When a neutral tantalum vacancy defect (next to 5 Si, 6 Ta and 4 Ti) in Ti5Ta5Si6 (Amm2, #38) (32-atom host supercell) is calculated with r2SCAN, the density of states N(E) averaged over approximately E_F ± 0.4 eV is 0.630 states/eV per atom.
When a neutral ruthenium vacancy defect in RuCu5 (C2/m, #12) (30-atom host supercell) is calculated with HSE06, the density of states N(E) averaged over approximately E_F ± 0.4 eV is 0.364 states/eV per atom.
We ran HISS on a neutral Sr vacancy (18-fold site) in SrPt5Sb (P-1) (42-atom cell) and found that its density of states N(E) averaged over approximately E_F ± 0.4 eV is 0.430 states/eV per atom.
When MnFeSi2 (Fm-3m, #225) is calculated with PBEsol, the density of states N(E) averaged over approximately E_F ± 0.4 eV is 0.747 states/eV per atom.
We ran r2SCAN on a neutral vanadium-on-titanium antisite in TiV7 (R-3m, #166) (32-atom host supercell) and found that its density of states N(E) averaged over approximately E_F ± 0.4 eV is 1.638 states/eV per atom.
We ran r²SCAN+SOC on a neutral silicon vacancy defect (site 4 of 6) in GeSi6C6Sn (Cm, #8) (42-atom host supercell) and found that its density of states N(E) averaged over approximately E_F ± 0.4 eV is 0.182 states/eV per atom.
When a neutral fluorine vacancy defect (next to 2 Ag) in AgBi2F8 (C2/m, #12) (33-atom host supercell) is calculated with AM05, the density of states N(E) averaged over approximately E_F ± 0.4 eV is 0.185 states/eV per atom.
We ran PBEsol on a neutral mercury-on-rhodium antisite in RhHg2 (P4/mmm, #123) (24-atom host supercell) and found that its density of states N(E) averaged over approximately E_F ± 0.4 eV is 0.381 states/eV per atom.
When a neutral nitrogen-on-carbon antisite in Ti2VCN2 (I4/mmm, #139) (30-atom host supercell) is calculated with HSE06, the density of states N(E) averaged over approximately E_F ± 0.4 eV is 0.312 states/eV per atom.
When a neutral indium-on-iron antisite in TaFe4In (F-43m, #216) (24-atom host supercell) is calculated with PBEsol, the density of states N(E) averaged over approximately E_F ± 0.4 eV is 0.832 states/eV per atom, the spin polarization near the Fermi level is -6.44 %, the total magnetization of the cell is 22.67 μ_B and the maximum site-projected spin moment is 1.726 μ_B.
We ran HSE03 on a neutral yttrium-on-molybdenum antisite in Chevrel-phase YMo6S8 (R-3, #148) (30-atom host supercell) (remark: doubtful: the average over energy may be far from the value at the Fermi level itself, and can even change the other way) and found that its density of states N(E) averaged over approximately E_F ± 0.4 eV is 0.156 states/eV per atom.
When Sc2SbTe (R3m) is calculated with PBEsol, the density of states N(E) averaged over approximately E_F ± 0.4 eV is 0.535 states/eV per atom.
When hexagonal WC (P-6m2, #187) is calculated with SG4, the density of states N(E) averaged over approximately E_F ± 0.4 eV is 0.162 states/eV per atom.
When Zr substituting for Hf in SrHfIr2Al (I-4m2) (1 in 5) is calculated with r2SCAN, the density of states N(E) averaged over approximately E_F ± 0.4 eV is 0.492 states/eV per atom.
We ran r2SCAN on BaIr4Ge6 (I-42m, #121) and found that its density of states N(E) averaged over approximately E_F ± 0.4 eV is 0.218 states/eV per atom.
We ran PBEsol on a neutral Sn-on-Hf antisite in SnHf2MoS8 (C2/m) (24-atom cell) and found that its density of states N(E) averaged over approximately E_F ± 0.4 eV is 0.378 states/eV per atom.
We ran HSE12 on a substitutional hafnium dopant in bcc Ta (1 out of 32) and found that its density of states N(E) averaged over approximately E_F ± 0.4 eV is 1.003 states/eV per atom.
When RhPdIn2 (P4/mmm) is calculated with HSE06, the density of states N(E) averaged over approximately E_F ± 0.4 eV is 0.336 states/eV per atom.
We ran vdW-DF-C09 on Li substituting for Cu in BaCu2Si (R-3m) (1 in 16) and found that its density of states N(E) averaged over approximately E_F ± 0.4 eV is 0.440 states/eV per atom.
When a neutral copper vacancy defect in Pd3CuZn2 (P4/mmm, #123) (24-atom host supercell) is calculated with PBEsol, the density of states N(E) averaged over approximately E_F ± 0.4 eV is 0.282 states/eV per atom.
We ran SOGGA on a bismuth dopant on a palladium site (4-fold site) in Co3Pd2CuSe8 (R3m, #160) (1 out of 4) and found that its density of states N(E) averaged over approximately E_F ± 0.4 eV is 0.551 states/eV per atom.
When a mercury dopant on an aluminum site (site 1 of 2) in Ba2Al3 (P-1, #2) (1 out of 18) is calculated with r2SCAN, the density of states N(E) averaged over approximately E_F ± 0.4 eV is 0.549 states/eV per atom.
When Ba2Pd4GaSb3 (P-4m2) is calculated with r2SCAN, the density of states N(E) averaged over approximately E_F ± 0.4 eV is 0.520 states/eV per atom.
We ran PBEsol on a neutral aluminum vacancy defect (site 3 of 3) in FeIr4Al3 (P4/mmm, #123) (32-atom host supercell) and found that its density of states N(E) averaged over approximately E_F ± 0.4 eV is 0.385 states/eV per atom, its spin polarization near the Fermi level is -26.09 %, its total magnetization of the cell is 17.15 μ_B and its maximum site-projected spin moment is 3.168 μ_B.
When Co substituting for Pd in FePtPdCu (I-4m2) (1 in 8) is calculated with MS-PBEl, the density of states N(E) averaged over approximately E_F ± 0.4 eV is 0.455 states/eV per atom, the spin polarization near the Fermi level is -36.76 %, the total magnetization of the cell is 32.58 μ_B and the maximum site-projected spin moment is 3.310 μ_B.
When a phosphorus dopant on a carbon site (site 4 of 4) in Ta5V2C7 (R-3m, #166) (with 14.3% phosphorus) is calculated with r²SCAN+SOC, the density of states N(E) averaged over approximately E_F ± 0.4 eV is 0.421 states/eV per atom.
We ran LDA on a sodium dopant on a calcium site (site 1 of 2) in Ca2Al3Si4 (P2_1, #4) (1 out of 8) and found that its density of states N(E) averaged over approximately E_F ± 0.4 eV is 0.348 states/eV per atom.
When a neutral barium vacancy defect (site 2 of 2) in Ba2AuSi (R3m, #160) (28-atom host supercell) is calculated with r2SCAN, the density of states N(E) averaged over approximately E_F ± 0.4 eV is 0.612 states/eV per atom.
When tau-MnAl (P4/mmm, #123) is calculated with r2SCAN, the density of states N(E) averaged over approximately E_F ± 0.4 eV is 0.523 states/eV per atom, the spin polarization near the Fermi level is -40.03 % and the maximum site-projected spin moment is 2.789 μ_B. In experiments on MnAl (τ, P4/mmm), the ordered moment is 1.94 μB (for Mn).
We ran SCAN+rVV10 on a neutral Au-on-Ag antisite in Au3Ag (Pmm2) (32-atom cell) and found that its density of states N(E) averaged over approximately E_F ± 0.4 eV is 0.267 states/eV per atom.
When Si6C (I-4m2, #119) is calculated with HSE06, the density of states N(E) averaged over approximately E_F ± 0.4 eV is 0.020 states/eV per atom.
When a neutral aluminum-on-platinum antisite in RhPtAl2 (Cmmm, #65) (32-atom host supercell) is calculated with MS-PBEl, the density of states N(E) averaged over approximately E_F ± 0.4 eV is 0.319 states/eV per atom.